Task: estimate the HSE06+SOC result for orthorhombic Ba₂GaTe₅Y (space group Cmc2₁).
Answer: carrier concentration n = p in the undoped material at 600 K 8.8e+15 cm⁻³ and carrier concentration n = p in the undoped material at 900 K 2.7e+17 cm⁻³

Q: What does r2SCAN give for β-O₅PV (T = 300 K)?
A: The lattice thermal conductivity is 5.4 W/m-K, the isotope-pure lattice thermal conductivity (LTC) is 5.4 W/m-K, the lattice thermal conductivity including grain-boundary scattering (100 nm grains) is 4.1 W/m-K, the phononic thermal diffusivity is 2.4 mm²/s, the isochoric heat capacity Cv is 2.23 MJ/(m³ K) and the anharmonic linewidth/frequency (heat-capacity-weighted, %) is 1.7.

Q: What does r2SCAN+rVV10 give for orthorhombic SiTe₂ (space group Ibam)?
A: The single-axis rms displacement u_rms (Si, 298 K) is 0.149 Å and the single-axis rms displacement u_rms (Te, 298 K) is 0.164 Å.

Task: estimate the r2SCAN+rVV10 result for monoclinic Br₅PSr₄ (space group C2/m).
Answer: mean vibrational wavenumber of the Sr sublattice 114 1/cm, mean vibrational wavenumber of the P sublattice 225 1/cm and mean vibrational wavenumber of the Br sublattice 89 1/cm

Q: What does r2SCAN+rVV10 give for tetragonal MgPRb (space group P4/nmm) (T = 300 K)?
A: The lattice thermal conductivity is 4.0 W/m-K, the isotope-pure lattice thermal conductivity (LTC) is 4.1 W/m-K, the lattice thermal conductivity including grain-boundary scattering (100 nm grains) is 2.8 W/m-K, the phononic thermal diffusivity is 2.8 mm²/s, the isochoric heat capacity Cv is 1.46 MJ/(m³ K) and the anharmonic linewidth/frequency (heat-capacity-weighted, %) is 1.7.

Task: estimate the r2SCAN result for cubic O₂Zr (space group Fm-3m).
Answer: electronic contribution to the dielectric constant 5.32, ε0 − ε∞ 34.5, index of refraction 2.31, birefringence δ 0.000, below-gap reflectance 0.156 and electronic polarizability 4.64 Å³ per formula unit
Experiment gives O2Zr (Fm-3m) an electronic permittivity of 4.8 (cubic) and a refractive index of 2.18 (cubic, at 589 nm, cubic zirconia). Experiment gives O2Zr (phase not stated) a size of the birefringence of 0.07.

Q: What does r2SCAN give for orthorhombic CFLaN₂ (space group Cmcm)?
A: The vibrational free energy at 50 K is 88 meV per atom, the vibrational free energy at 100 K is 87 meV per atom, the vibrational free energy at 200 K is 76 meV per atom, the vibrational free energy at 298 K is 58 meV per atom, the vibrational free energy at 600 K is -31 meV per atom and the vibrational free energy at 1000 K is -201 meV per atom.

Task: estimate the r2SCAN result for orthorhombic Ba₄O₁₀PdTi₂ (space group Cmce).
Answer: single-axis rms displacement u_rms (Ba, 298 K) 0.089 Å, single-axis rms displacement u_rms (Pd, 298 K) 0.063 Å, single-axis rms displacement u_rms (Ti, 298 K) 0.068 Å and single-axis rms displacement u_rms (O, 298 K) 0.097 Å